First-principles data

With r2SCAN meta-GGA, we obtain for tetragonal Rh₅TiSi [P4/mmm, tetragonal] a formation energy of -0.6 eV per atom.

Calculations on rhombohedral CuPdMn₂Sb₂ [R3m, rhombohedral] with r2SCAN meta-GGA yield a formation energy of -0.3 eV per atom.